Simulation summary

When the (1 1 0) surface plane of tetragonal Ni5Ti3 in P4/mmm (6.5 Å film) is calculated with r²SCAN, the computed Eg is 0.00 eV. When a sheet of InGaSe3 in Cmc21 (2 layers) is calculated with HSE06+D3(BJ), the computed Eg is 2.03 eV. We ran HSE06+D3(BJ) on a nanosheet of rhombohedral PdPt3Se8 in R-3m (1 layer) and found that its computed Eg is 1.34 eV. When the (11-20) surface plane of rhombohedral WNb2TaC4 in R3m (4.7 Å film) is calculated with HSE, the computed Eg is 0.00 eV. We ran HSE on tetragonal GaInPd9Ta in I4/mmm and found that its computed Eg is 0.00 eV. We ran HSE on the (1 1 0) surface plane of cubic AlZnPtRu in F-43m (17.0 Å film) and found that its computed Eg is 0.00 eV. When the (100) surface of Cd5Se2Te3 in Imm2 (6.7 Å film) is calculated with GGA-PBEsol, the computed Eg is 1.48 eV. Measurements on bulk CdSe0.4Te0.6 (alloy) find a band gap of 1.32 eV (minimum of gap versus composition). We ran r²SCAN on orthorhombic Au2Cu3Pd3 in Cmmm and found that its computed Eg is 0.00 eV.